First-principles data

Crystal, Space group, Case, Method, Remark, Result
Ag1 Al6 Ni1 Ru2, #38, -, DFT (r2SCAN), -, DOS within ~0.4 eV of EF 0.182 states/eV per atom
N5 Nb4 V1, #187, "H-on-N substitution (site 2 of 3), on 1 of 20 sublattice sites", DFT (PBEsol), -, substitutional energy 4.5 eV
Co1 Fe2, #164, "(101̄0) slab, film thickness 10.3 Å", hybrid DFT (HSE06), -, DOS within ~0.2 eV of EF 0.256 states/eV per atom; spin polarization around the Fermi energy -10.64 %; largest single-site spin moment (m_max) 3.313 μ_B
Cu2 Mg1 Se3 Si1 Te1, #8, "(010) slab, film thickness 8.2 Å", r2SCAN+SOC, -, VBM depth below vacuum 5.7 eV
U3Ru2NiAl3, P31m, "neutral H interstitial, 27-atom cell, from the pure elements", DFT (PBEsol), -, E_form -0.2 eV
Al3 Ba1 Ga1 O7, #173, -, DFT (r2SCAN), doubtful: two programs disagree under PBEsol, hole effective mass mh* harmonically averaged over directions 3.408 m0
ordered Mg₀.₅Cd₀.₅Te, #26, "(110) slab, film thickness 4.0 Å", DFT (PBEsol), -, electron affinity (EA) 3.3 eV
Pd4 Yb3, #148, "neutral Pd vacancy (site 1 of 3), supercell size: 28 atoms", DFT (r2SCAN), doubtful, DOS within ~0.4 eV of EF 7.221 states/eV per atom
Hf2 Ru1 Zn1, #123, "(110) slab, film thickness 9.1 Å", hybrid DFT (HSE06), doubtful: it includes the strain energy of another functional's geometry, γ_surf 2.0 J m⁻²
B2 CoGa, Pm-3m, "Fe substituting for Ga, 1 in 16", PET-OMat-S (machine-learned potential), -, substitutional energy 0.3 eV
thortveitite (scandium disilicate), #12, "Lu-on-Sc substitution, on 1 of 6 sublattice sites", DFT (PBEsol), -, substitutional energy -0.1 eV
B2 In1 Nb4 P1, #187, "(112̄0) slab, film thickness 8.2 Å", DFT (PBEsol), -, DOS within ~0.2 eV of EF 0.512 states/eV per atom
Al3 Co2 Hf3 Rh1, #189, "(101̄0) slab, film thickness 5.9 Å", HSE12s, doubtful: it includes the strain energy of another functional's geometry, γ_surf 2.4 J m⁻²
C2 Hf4 Sb1 Te1, #187, "N-on-C substitution, on 1 of 8 sublattice sites", HISS, -, DOS within ~0.4 eV of EF 0.227 states/eV per atom
Fe6IrGa, R-3m, "neutral Fe-on-Ga antisite, 32-atom cell", DFT (r2SCAN), -, DOS within ~0.4 eV of EF 0.448 states/eV per atom; spin polarization around the Fermi energy -17.91 %; total spin magnetic moment of the cell 71.12 μ_B; largest single-site spin moment (m_max) 3.046 μ_B
Bi1 Ge1 Te2 Y4, #10, -, hybrid DFT (HSE06), -, B0 63 GPa
Ge2 Pd1 Ti2, #127, -, DFT (PBEsol), -, mean atomic volume 15 Å^3/atom
F6 Na2 Th1, #162, -, DFT (r2SCAN), -, calculated energy band gap 7.6 eV
ordered Sn₀.₇₅Ge₀.₂₅SSe, -, "neutral S on the Se site (site 3 of 4) in a sheet, 36-atom supercell, elemental reference states", DFT (r2SCAN), -, E_form -0.2 eV
ordered Ba₀.₅Sr₀.₅IrRh₂In₄, #10, -, DFT (r2SCAN), -, density ρ 9.098 g/cm³; mean NN distance 2.830 Å; a-axis length 7.803 Å; lattice parameter b 4.502 Å; lattice constant c 10.41 Å; angle β between the conventional lattice vectors a and c 104.4 deg
In2 La6 N1, -, "thin (111)-oriented layer, approximately 12 Å thick, indexed in the ordered unit cell, with Fe on the outermost In sites", vdW-DF, -, magnetization M 0.2 Bohr magnetons per atom
Cr3 Fe1 Nb2, #166, "W-on-Nb substitution, on 1 of 8 sublattice sites", DFT (r2SCAN), -, a-axis length 4.795 Å; lattice constant c 12.32 Å; mean dopant-site bond length (CN = 16) 2.875 Å; ΔV/V (per-atom volumes) -0.837 %
Ir1 Pt8, #139, "(110) slab, film thickness 11.7 Å", WC, -, DOS within ~0.2 eV of EF 1.825 states/eV per atom
ordered Ta₀.₂₅Nb₀.₇₅As₀.₅P₀.₅, #8, "(010) slab, film thickness 8.4 Å", DFT (r2SCAN), -, work function 4.6 eV
Ce1 Cu2 In1, #225, "(110) slab, film thickness 4.7 Å", DFT (r2SCAN), -, magnetization M 0.3 Bohr magnetons per atom
Au5AgGa2, I4/mcm, "neutral Au vacancy (6-fold site), 32-atom cell, from the pure elements", DFT (PBEsol), -, E_form 0.2 eV
ordered Ta₀.₇₅Nb₀.₂₅Co₂Ga, #221, -, PBEsol+DMFT, -, largest lasting magnetic moment of any d shell in the paramagnetic regime 0.491 μ_B; largest instantaneous d-shell magnetic moment 1.694 μ_B; quasiparticle mass enhancement factor m*/mb 1.879
Co2 Rb1 Se2, #139, "(101) slab, film thickness 7.4 Å", hybrid DFT (HSE06), -, magnetization M 1.0 Bohr magnetons per atom
S2 Se1 Sn6 Te3, #12, "(010) slab, film thickness 12.9 Å", BEEF-vdW, doubtful: it includes the strain energy of another functional's geometry, γ_surf 0.2 J m⁻²
VCrFe5, I4mm, -, PBEsol+DMFT, -, largest lasting magnetic moment of any d shell in the paramagnetic regime 2.010 μ_B; largest instantaneous d-shell magnetic moment 2.446 μ_B
ordered Hg₀.₂₅Zn₀.₇₅Te, #160, -, TASK, -, calculated largest gap near EF 1.305 eV; calculated energy of the lowest unoccupied state relative to the highest occupied state 1.305 eV
Bi3O4Br, P4/mmm, "neutral Bi interstitial, 32-atom cell, from the pure elements", vdW-DF2, doubtful: it includes the strain energy of another functional's geometry, E_form 7.4 eV